Calculated properties

CoPa2SnO8 [Cmmm]
functional: r²SCAN+U shifted to the HSE06 gap
refractive index at long wavelengths: 2.06
electronic permittivity: 4.25
refractive index at 589 nm: 2.11
birefringence at long wavelengths: 0.139
birefringence at 589 nm: 0.146
Abbe number: 31

CsAgPuCl₆ [P-31c]
functional: r²SCAN+rVV10 shifted to the HSE06 gap
refractive index at long wavelengths: 1.75
electronic permittivity: 3.08
refractive index at 589 nm: 1.87
birefringence at long wavelengths: 0.086
birefringence at 589 nm: 0.320
onset of direct absorption at 1 per μm: 1.86 eV

Mg10PtBi4 [I4/m]
functional: r²SCAN shifted to the HSE06 gap+SOC
refractive index at long wavelengths: 4.90
electronic permittivity: 24.0
refractive index at 589 nm: 4.26
birefringence at long wavelengths: 0.089
birefringence at 589 nm: 0.025
onset of direct absorption at 1 per μm: 0.24 eV

SrTmNpO₆ [P-31c]
functional: r²SCAN shifted to the HSE06 gap
refractive index at long wavelengths: 1.99
electronic permittivity: 3.95
refractive index at 589 nm: 2.05
birefringence at long wavelengths: 0.147
birefringence at 589 nm: 0.163
Abbe number: 20

CaPbTi₂O₆ [Amm2]
functional: r²SCAN shifted to the HSE06 gap
refractive index at long wavelengths: 2.21
electronic permittivity: 4.87
refractive index at 589 nm: 2.28
birefringence at long wavelengths: 0.017
birefringence at 589 nm: 0.011
Abbe number: 24

CsK₂TaPo₄ [I-42m]
functional: r²SCAN+rVV10 shifted to the HSE06 gap
refractive index at long wavelengths: 2.50
electronic permittivity: 6.24
refractive index at 589 nm: 3.01
birefringence at long wavelengths: 0.031
birefringence at 589 nm: 0.075
onset of direct absorption at 1 per μm: 1.61 eV

Na₃Sr(CO₃)(PO₄) [P2₁]
functional: r²SCAN shifted to the HSE06 gap
refractive index at long wavelengths: 1.56
electronic permittivity: 2.45
refractive index at 589 nm: 1.58
birefringence at long wavelengths: 0.051
birefringence at 589 nm: 0.054
Abbe number: 69
lab value: refractive index 1.565 (crawfordite, at 589 nm, greatest principal value)

C₁₇H₁₄ClFN₂O [P-1]
functional: r²SCAN+rVV10 shifted to the HSE06 gap
refractive index at long wavelengths: 1.81
electronic permittivity: 3.29
refractive index at 589 nm: 1.89
birefringence at long wavelengths: 0.311
birefringence at 589 nm: 0.408
Abbe number: 13

NaSr₂LaSe₄ [P2/m]
functional: r²SCAN+rVV10 shifted to the HSE06 gap
refractive index at long wavelengths: 2.28
electronic permittivity: 5.21
refractive index at 589 nm: 2.43
birefringence at long wavelengths: 0.075
birefringence at 589 nm: 0.094
onset of direct absorption at 1 per μm: 3.12 eV

Rb₈Ni₃O₈ [C2/m]
functional: r²SCAN+U shifted to the HSE06 gap
refractive index at long wavelengths: 1.73
electronic permittivity: 2.99
refractive index at 589 nm: 1.80
birefringence at long wavelengths: 0.249
birefringence at 589 nm: 0.336
onset of direct absorption at 1 per μm: 2.72 eV

Li(H2S)(SH) [C2/m]
functional: r²SCAN+rVV10 shifted to the HSE06 gap
refractive index at long wavelengths: 1.75
electronic permittivity: 3.08
refractive index at 589 nm: 1.80
birefringence at long wavelengths: 0.156
birefringence at 589 nm: 0.178
Abbe number: 27

NaNbSeS [P6₃mc]
functional: r²SCAN shifted to the HSE06 gap
refractive index at long wavelengths: 3.31
electronic permittivity: 11.0
refractive index at 589 nm: 4.27
birefringence at long wavelengths: 0.846
birefringence at 589 nm: 1.445
onset of direct absorption at 1 per μm: 1.65 eV

Ba₂La₂Ge₄O₁₃ [C2/c]
functional: r²SCAN shifted to the HSE06 gap
refractive index at long wavelengths: 1.81
electronic permittivity: 3.27
refractive index at 589 nm: 1.83
birefringence at long wavelengths: 0.030
birefringence at 589 nm: 0.031
Abbe number: 49

PbCdCl₄ [C2/m]
functional: r²SCAN+rVV10 shifted to the HSE06 gap
refractive index at long wavelengths: 1.97
electronic permittivity: 3.86
refractive index at 589 nm: 2.02
birefringence at long wavelengths: 0.108
birefringence at 589 nm: 0.118
Abbe number: 26

Na5UTe5 [C2/m]
functional: r²SCAN+rVV10 shifted to the HSE06 gap
refractive index at long wavelengths: 2.68
electronic permittivity: 7.18
refractive index at 589 nm: 2.51
birefringence at long wavelengths: 0.120
birefringence at 589 nm: 0.424
onset of direct absorption at 1 per μm: 1.14 eV

Tl₄GeSe₄ [C2/c]
functional: r²SCAN+rVV10 shifted to the HSE06 gap
refractive index at long wavelengths: 3.13
electronic permittivity: 9.83
refractive index at 589 nm: 4.07
birefringence at long wavelengths: 0.137
birefringence at 589 nm: 0.471
onset of direct absorption at 1 per μm: 1.93 eV